{"compound": "Co at the Σ13 (31-40)[0001] STGB in hcp Ru", "system": "most stable site, solute coverage of 1 atom per 0.83 nm²", "method": "r2SCAN meta-GGA", "shortest Co–Ru interatomic distance involving the solute [Å]": 2.37, "Co solute charge from Bader analysis [e]": 0.18, "Hirshfeld magnetic moment of the Co solute [μB]": 1.66, "volume of the Voronoi polyhedron around the Co solute [Å3]": 13.3}
{"compound": "uncovered (110) face of tungsten", "system": "C atom (bonded to H, 2 C and Ru; one of 5 alike) of intact adsorbed RuCp2, surface coverage 0.88 nm⁻²", "method": "RPBE ΔSCF on r2SCAN+rVV10 geometries", "remark": "its lab check passed, but had no case like this; partly dissociated, with a bond stretched by over 18%", "C 1s BE (vs. EF, one-point calibration to experiment) [eV]": 284.51}
{"compound": "V_Zr in free-standing monolayer 1T-ZrSe2", "method": "r2SCAN+rVV10", "favoured charge state q for EF in the middle of the gap [e]": 0.00}
{"compound": "F_O in amorphous In-Zn oxide (In:Zn = 1:1)", "system": "original O-site coordination: 1 Zn + 3 In at 1.93, 2.11, 2.13 and 2.62 Å, respectively", "method": "DD-PBE0", "remark": "a learned potential made the glass; not checked against measurements; one site in one model", "reaction energy for filling the oxygen vacancy with ½F2 (charge state 0 → +1, Fermi level at the CBM, negative if favorable) [eV]": -4.02, "reaction energy for filling the oxygen vacancy with ½F2 (charge state +2 → +1, Fermi level at the CBM, negative if favorable) [eV]": -4.59}
{"compound": "a free-standing (01-12) film of 8 cation layers cut from α (corundum, R-3c) Al2O3", "system": "indexed on a 4.8 × 4.8 × 13.0 Å cell, in-plane lattice relaxed, with areas as cut, bare", "method": "r2SCAN+rVV10", "remark": "not checked against measurements", "surface energy per unit area (mean of both faces) [J/m2]": 2.18, "energy relative to the bulk α (corundum, R-3c) phase [meV per cation]": 414.1, "size of the vacuum-level shift from one face to the other [eV]": 0.00}
{"compound": "interstitial O in a non-crystalline In-Ga-Zn mixed oxide (In:Ga:Zn = 2:1:2 by moles of metal)", "system": "at a site where it rests at charge 0 as a peroxide ion, with O bonded to Zn at 2.10 Å, In at 2.20 Å, In at 2.21 Å, and O bonded to In at 2.28 Å, In at 2.41 Å, In at 2.51 Å, Fermi level at the conduction band minimum, against ½O2", "method": "r2SCAN meta-GGA", "remark": "a learned potential made the glass; not checked against measurements, and a related check on crystals missed; a single hole may be bound too weakly; one site in one model", "ΔEf (charge -1) [eV]": 0.04}
{"compound": "6-atom Mo cluster on TiN(111) capped by 1 ML F occupying the N sites of the following layer", "system": "lowest-energy isomer identified, without surface reaction", "method": "RPBE", "remark": "the same calculation in r2SCAN+rVV10 missed its lab check; a larger cell may hold a lower, longer shape; rests on an intact structure that is metastable against reacting with the surface; an idealized termination", "reaction energy for dissociation into adsorbed fragments of 4 and 2 atoms [eV]": 4.76}
{"compound": "N_O in amorphous In-Zn oxide (In:Zn = 1:3)", "system": "at the oxygen position bound to zinc at 1.95, 2.00 and 2.03 Å and to indium at 2.05 Å before defect formation", "method": "r2SCAN meta-GGA", "remark": "a learned potential made the glass; not checked against measurements, and a related check on crystals missed; one site in one model", "reaction energy for filling the oxygen vacancy with ½N2 (charge state 0 → -1, Fermi level at the CBM, negative if favorable) [eV]": 0.75, "reaction energy for filling the oxygen vacancy with ½N2 (charge state +2 → -1, Fermi level at the CBM, negative if favorable) [eV]": 0.76}
{"compound": "ion-pair process e⁻ + W(CF3)F5 → [WF5]⁻ + [CF3]⁺ + e⁻ (gas phase)", "method": "ωB97M-V//ωB97X-D3(BJ)", "remark": "not checked against measurements", "thermodynamic threshold energy at 0 K [eV]": 8.27}
{"compound": "a-InGaZnO4 (cooling rate 3 K/ps)", "system": "Zn atom (bonded to 4 O at 1.93 to 2.13 Å), quenched structure 1, no defects", "method": "r2SCAN meta-GGA", "remark": "such values missed their lab check; a learned potential made the glass", "⁶⁷Zn C_Q [MHz]": 27.5, "electric field gradient asymmetry parameter": 0.87}
{"compound": "reaction iPr-amd* → CH3CH(CH3)NC(CH3)NC(CH3)CH3* + H* on Cu(111)", "system": "iPr-amd: N,N'-diisopropylacetamidinate", "method": "harmonic transition-state theory on RPBE//rev-vdW-DF2", "lg(k_fwd/s⁻¹) at 200 °C": 2.0, "lg(k_fwd/s⁻¹) at 300 °C": 3.9, "lg(k_fwd/s⁻¹) at 400 °C": 5.3, "log10 of the reverse rate constant in s⁻¹ at 300 °C, per site at unit coverages": 11.6}
{"compound": "amorphous SiO2 with 4.1 OH per nm², carrying the product of Ru(chd)(CO)3 → Ru(chd)(CO)2* + CO", "system": "reaction Ru(chd)(CO)2* + H2 → Ru(chd)(CO)(H2)* + CO (with the co-reactant's H-H bond parted), at a gas pressure of 10 Pa, in a 1.45 nm² simulation cell", "method": "transition-state theory on optB88-vdW//r2SCAN+rVV10", "remark": "not checked against measurements; a higher saddle may lie on the way; one patch of a glass that a learned potential made; the precursor's own reaction is doubtful; the slab has a lower form", "lg(k/s⁻¹) for the reaction starting from the adsorbed state, 250 °C": -2.9}
{"compound": "Ti(CH3CH(CH3)O)2/Al3Ti(110) (Al-terminated)", "method": "rev-vdW-DF2", "net atoms-in-molecules (AIM) charge of the adsorbate [e]": -0.57, "ΔΦ upon adsorption (1 adsorbate per 1.4 nm²) [eV]": -0.95, "largest harmonic frequency of the adsorbed species [cm^-1]": 3014}
{"compound": "the reaction AlH(CH3)2Cl* → Al(CH3)2Cl* + H* on Al-terminated RuAl(100)", "method": "rev-vdW-DF2", "remark": "this method missed its lab check", "reaction barrier measured from the adsorbed reactant [eV]": 0.70}
{"compound": "polar orthorhombic HfO2 (space group 29) with a cation-site Ce fraction of 6.25%", "system": "uniform cation-plane-crossing switching path through Pbcm (oxygen crosses), (111) film, ε_biax = -1%, one quasirandom Hf30Ce2O64 cell", "method": "DFT (PBEsol)", "remark": "not checked against measurements", "polarization reversal barrier [meV per formula unit]": 157.6, "energy of the switched state relative to the initial state, with the dopant sites unchanged [meV per formula unit]": 2.8, "spontaneous polarisation along c, taken as half the switched charge [μC/cm²]": 68.4}
{"compound": "SiH3SiH2 adsorbed on Si/Ti-terminated C54-TiSi2(131) (axes a < b < c)", "method": "RPBE//rev-vdW-DF2", "remark": "the same calculation in rev-vdW-DF2 missed its lab check; an adsorbate has partly split", "energy of formation from SiH4(g) and H2(g) [eV]": -0.94}
{"compound": "step in which adsorbed CH2CHCCH and adsorbed O react to give adsorbed CHCHCCH and adsorbed OH on Rh(211)", "method": "RPBE//rev-vdW-DF2", "activation barrier from reactants adsorbed at infinite separation [eV]": 1.53}
{"compound": "bare beta-Ga2O3(010)", "system": "reaction GaCl3(py)2* + 3 H* (on O) → Ga vacancy holding 3 H + GaCl3(py)2(g) (py = pyridine) at a top Ga atom (originally bonded to 3 O), lateral cell area of 1.37 nm²", "method": "ωB97M-V//r2SCAN+rVV10", "remark": "not checked against measurements; a state may be metastable; crowded by its periodic images; the surface is metastable, as it has a lower form", "desorption energy (E_des) of the etch product [eV]": 3.15}
{"compound": "β-Si3N4", "space_group": "P63/m", "system": "interstitial Al", "method": "r2SCAN meta-GGA", "remark": "the spin is unsure; a lower state may be missing; the guest may have taken a host atom's site", "N_unpaired (q = 0)": 1, "N_unpaired (q = -1)": 0.0, "Al local moment for q = 0 (PAW sphere) [μB]": 0.00}
{"compound": "a-In–Ga–Zn–O with cation ratio In:Ga:Zn = 2:1:3", "system": "O atom (bonded to 2 In, 1 Ga and 1 Zn; to 1 In, 1 Ga and 2 Zn without the defect; 2.72 Å from the defect) at an O vacancy holding one H (charge -1; as H on metal; the missing O was bonded to 2 In and 2 Zn; nearest metals Zn at 1.9 Å, In at 1.9 Å, Zn at 2.3 Å, In at 2.6 Å and Zn at 3.7 Å)", "method": "LAK on r2SCAN geometries", "remark": "such values missed their lab check; a learned potential made the glass; it may ionize in a larger cell; metals trap two of the electrons, and in HSE06 such forms are almost never as stable as charge +1", "¹⁷O quadrupolar coupling constant C_Q [MHz]": 3.76}
{"compound": "monoclinic HfO2", "space_group": "P21/c", "system": "interstitial C, net spin 1 μB at charge -3 and 0 μB at charge -4, in a metastable form at charge -3", "method": "DD-r2SCAN", "remark": "one charge is never the lowest (negative U); the same atoms are lower as another defect; an unsure charge correction; the host also self-traps holes; such values missed their lab check", "vertical emission energy for radiative hole capture at charge state -4 [eV]": 3.16, "vertical valence-band-to-defect transition energy, initial charge -3 [eV]": 5.79}
{"compound": "one added water molecule (whole or as two hydroxyls) in amorphous In-Ga-Zn oxide (In:Ga:Zn = 4:1:1)", "system": "charge 0, as two hydroxyls, with O bonded to Zn at 2.08 Å, In at 2.26 Å, In at 2.26 Å, and O bonded to In at 2.09 Å, In at 2.17 Å", "method": "r2SCAN meta-GGA", "remark": "a learned potential made the glass", "highest harmonic frequency from a partial Hessian of the defect atoms only [cm^-1]": 3702, "Bader charge averaged over those O atoms [e]": -1.25}
{"compound": "Ge", "space_group": "Fd-3m", "system": "stretched along [111] with all other stress components relaxed to a constant 4 GPa hydrostatic pressure, stress and strain in excess of their hydrostatic values", "method": "r2SCAN meta-GGA", "deformation enthalpy at 15% elongation [meV per atom]": 207.8, "deformation enthalpy at 17.5% elongation [meV per atom]": 266.3, "deformation enthalpy at 20% elongation [meV per atom]": 326.0, "deformation enthalpy at 22.5% elongation [meV per atom]": 385.4, "deformation enthalpy at 25% elongation [meV per atom]": 442.9}
{"compound": "sub-stoichiometric tetragonal HfO2 (P42/nmc) with 1.56% uncompensated vacancies on O sites", "system": "in-plane lattice fixed to that of the (111)-oriented polar phase under 0% biaxial strain, own lowest-energy orientation, Hf32O63 supercell", "method": "r2SCAN+rVV10", "remark": "this method missed its lab check", "energy relative to the polar orthorhombic Pca2_1 film [meV per formula unit]": 78.2}
{"compound": "reaction Ir(C2H4)2(Cp)* → Ir(C2H4)2* + (Cp)* on Ir(111)", "method": "rev-vdW-DF2", "remark": "this method puts whole depositions too far uphill", "surface reaction energy ΔE, each adsorbate in its own cell [eV]": -2.73}
{"compound": "Nb2Be17", "space_group": "R-3m", "system": "r²SCAN geometry", "method": "PBEsol + Boltzmann transport with a constant mean free path", "remark": "the same calculation in r2SCAN missed its lab check", "apparent carrier concentration from the magnitude of the mean Hall coefficient at 295 K [×10²² cm⁻³]": 2.06, "Hall mobility per nm of mean free path at 295 K [cm² V⁻¹ s⁻¹]": 1.99}
{"compound": "the gas-phase ion-pair formation e⁻ + P(tBu) → P⁻ + tBu⁺ + e⁻", "method": "CCSD(T)//ωB97X-D3(BJ)", "remark": "not checked against measurements", "thermodynamic threshold energy at 0 K [eV]": 8.50}
{"compound": "MoO2I2 adsorbed on Mo(110)", "method": "detailed balance with unit sticking on rev-vdW-DF2", "remark": "this method missed its lab check on binding energies", "log10(k_des/s⁻¹) at 200 °C": -47.5, "log10(k_des/s⁻¹) at 300 °C": -36.0, "log10(k_des/s⁻¹) at 400 °C": -27.9}
{"compound": "reaction SiH4* + I* → SiH3* + HI* on Si-terminated ZrSi2(021) (axes c < a < b)", "method": "r2SCAN+rVV10//rev-vdW-DF2", "remark": "not checked against measurements", "surface reaction energy ΔE, each adsorbate in its own cell [eV]": 0.65}
{"compound": "diamond cubic Si", "space_group": "Fd-3m", "system": "Ni on Si's site, charge -2, spin 1, about C3v symmetry, nucleus: Ni with 4 Si at 2.25 to 2.26 Å, part of the defect and with the most spin", "method": "DD-PBE0 on HSE06 geometries", "remark": "not checked against measurements", "⁶¹Ni quadrupole coupling constant [MHz]": -34.1}
{"compound": "self-diffusion along the symmetric tilt grain boundary of hcp Ti (boundary plane (10-11), tilt axis [1-210])", "method": "r2SCAN meta-GGA", "remark": "this method missed its lab check", "activation energy for diffusion along [1-210] (including any defect formation energy) [eV]": 1.71, "activation energy for diffusion along [10-1-2] (including any defect formation energy) [eV]": 2.61}
{"compound": "Si dangling bond back-bonded to three Si atoms near the HfO2/Si(001) interface", "system": "interface 1 (HfO2 on the upper Si(001) face), 0.6 Å into the Si", "method": "r2SCAN meta-GGA", "remark": "one site in one model; shallow levels aren't counted", "stable charge state q for EF = EV (Si) [e]": 0.00, "defect charge state with the Fermi level at the Si conduction band edge [e]": -1}